{"formula": "amorphous mixed oxide of indium, gallium and zinc in the atomic proportions 2:2:1", "case": "O atom (bonded to 2 In and 1 Ga; 3.39 Å from the defect) at interstitial H (charge -1; as a hydroxyl; nearest metals Ga at 2.7 Å, Zn at 2.7 Å, In at 2.9 Å, In at 2.9 Å and In at 3.1 Å)", "xc": "r2SCAN meta-GGA", "remark": "such values missed their lab check; a learned potential made the glass; metals trap two of the electrons, and in HSE06 such forms are almost never as stable as charge +1", "¹⁷O QCC (C_Q) [MHz]": 5.94, "quadrupole asymmetry parameter η": 0.21}
{"formula": "aluminum adatom on the aluminum-terminated (110) face of CuAl (C2/m)", "case": "ideal cleavage, energetically preferred termination, indexed in the cell with β = 125°", "xc": "r2SCAN meta-GGA", "remark": "this method missed its lab check on pure metals' adatoms; this ideal face wouldn't be stable in equilibrium; the path runs obliquely to this direction", "diffusion barrier E_m along [1-10] [eV]": 0.58, "migration energy barrier transverse to [1-10] [eV]": 0.58}